Computed values

r²SCAN run on RhIrB (space group No. 43) finished: mean net atomic charge of Rh from Bader analysis = 0.05 e, mean net atomic charge of Ir from Bader analysis = -0.29 e, mean net atomic charge of B from Bader analysis = 0.24 e